vdW-DF2 run on NbVMn2(110) [P4/mmm], 4.1 Å thick film (remark: doubtful) finished: net spin moment = 0.27 μ_B/atom
r2SCAN+SOC run on D019 WIr3 [P63/mmc], Rh substituting for W, 1 in 6 (remark: doubtful: it includes the strain energy of another functional's geometry) finished: substitutional energy = 1.72 eV
HSE run on ordered Mg0.25Cd0.25Zn0.5Te(11-20) [R3m], 4.4 Å thick film finished: E_vac − E_VBM = 6.06 eV
PET-OMAD-S (machine-learned potential) run on TlBr [P63/mmc] finished: heat of formation = -0.86 eV atom⁻¹ [expt.: TlBr (Pm-3m): formation enthalpy -41.4 kcal/mol (single crystal, 298 K)]
GGA-PBEsol run on Ca2RhAl3 [P63/mmc] finished: lowest zone-center optical phonon frequency (negative if imaginary) = 108.1 1/cm
GGA-PBEsol run on Cu2C3S3 [P-1], Be substituting for Cu (site 2 of 3), 1 in 8 finished: DOS within ~0.4 eV of E_F = 0.221 states/eV per atom
r2SCAN+D3(BJ) run on NbW4S5Se5 [Cm] finished: heat of formation = -0.87 eV atom⁻¹
HSE run on VNbCSn [P-3m1], H_i (q = 0) center, supercell of 32 atoms finished: DOS within ~0.4 eV of E_F = 0.430 states/eV per atom